Computed values

crystal  symmetry  method  remark  result
K1 Li2 Sb1  R-3m  DFT-PBEsol  -  elastic modulus C13 1.97 GPa; elastic modulus C33 21.41 GPa; elastic modulus C44 6.84 GPa; Poisson's ratio ν_H in the Hill approximation 0.181; aggregate compressional wave velocity V_P 3.679 km s⁻¹; aggregate shear-wave velocity V_S 2.297 km s⁻¹
Br6 Ge1 K2 Pb1  R3  DFT (LDA)  doubtful: it relaxed to a cell whose proportions differ from the given one's by over 8%  elastic modulus C13 22.29 GPa; elastic modulus C33 24.43 GPa; elastic modulus C44 9.00 GPa; Poisson's ratio ν_H in the Hill approximation 0.385; aggregate compressional wave velocity V_P 2.835 km s⁻¹; aggregate shear-wave velocity V_S 1.227 km s⁻¹
MgZn3Se2Te2  P3m1  DFT-PBEsol  -  elastic modulus C13 31.25 GPa; elastic modulus C33 101.2 GPa; elastic modulus C44 13.76 GPa; Poisson's ratio ν_H in the Hill approximation 0.331; aggregate compressional wave velocity V_P 3.897 km s⁻¹; aggregate shear-wave velocity V_S 1.957 km s⁻¹
Ir1 Pt1 W2  P4/mmm  DFT-PBEsol  -  elastic modulus C13 224.1 GPa; elastic modulus C33 594.8 GPa; elastic modulus C44 233.5 GPa; Poisson's ratio ν_H in the Hill approximation 0.261; aggregate compressional wave velocity V_P 5.403 km s⁻¹; aggregate shear-wave velocity V_S 3.074 km s⁻¹
AuVS2  R-3m  DFT (r2SCAN)  -  elastic modulus C13 83.40 GPa; elastic modulus C33 377.2 GPa; elastic modulus C44 29.39 GPa; Poisson's ratio ν_H in the Hill approximation 0.298; aggregate compressional wave velocity V_P 4.751 km s⁻¹; aggregate shear-wave velocity V_S 2.547 km s⁻¹
Li1 O4 P1 Zn1  I-4  DFT-PBEsol  -  elastic modulus C13 59.47 GPa; elastic modulus C33 93.52 GPa; elastic modulus C44 40.52 GPa; Poisson's ratio ν_H in the Hill approximation 0.315; aggregate compressional wave velocity V_P 5.565 km s⁻¹; aggregate shear-wave velocity V_S 2.893 km s⁻¹
Hf1 Pd2 Pt1  P4/mmm  DFT-PBEsol  -  elastic modulus C13 165.5 GPa; elastic modulus C33 327.4 GPa; elastic modulus C44 122.2 GPa; Poisson's ratio ν_H in the Hill approximation 0.298; aggregate compressional wave velocity V_P 4.815 km s⁻¹; aggregate shear-wave velocity V_S 2.582 km s⁻¹
Co4 Ge2 Ni3  P-3m1  DFT-PBEsol  -  elastic modulus C13 114.6 GPa; elastic modulus C33 417.0 GPa; elastic modulus C44 51.96 GPa; maximum local spin moment 1.245 μ_B; Poisson's ratio ν_H in the Hill approximation 0.397; aggregate compressional wave velocity V_P 5.439 km s⁻¹
Ga1 In1 La1  P3m1  DFT-PBEsol  -  elastic modulus C13 45.14 GPa; elastic modulus C33 61.31 GPa; elastic modulus C44 50.21 GPa; Poisson's ratio ν_H in the Hill approximation 0.232; aggregate compressional wave velocity V_P 4.043 km s⁻¹; aggregate shear-wave velocity V_S 2.390 km s⁻¹
Ca1 K1 Sb1  P4/nmm  DFT-PBEsol  -  elastic modulus C13 15.16 GPa; elastic modulus C33 33.52 GPa; elastic modulus C44 6.81 GPa; Poisson's ratio ν_H in the Hill approximation 0.289; aggregate compressional wave velocity V_P 3.365 km s⁻¹; aggregate shear-wave velocity V_S 1.833 km s⁻¹
Ba1 Li2 O4 Zr1  I-42m  DFT-PBEsol  -  elastic modulus C13 40.44 GPa; elastic modulus C33 109.0 GPa; elastic modulus C44 17.78 GPa; Poisson's ratio ν_H in the Hill approximation 0.330; aggregate compressional wave velocity V_P 4.912 km s⁻¹; aggregate shear-wave velocity V_S 2.473 km s⁻¹
F6 In1 Na1 Zr1  P312  DFT-PBEsol  -  elastic modulus C13 15.38 GPa; elastic modulus C33 20.66 GPa; elastic modulus C44 8.32 GPa; Poisson's ratio ν_H in the Hill approximation 0.344; aggregate compressional wave velocity V_P 3.052 km s⁻¹; aggregate shear-wave velocity V_S 1.490 km s⁻¹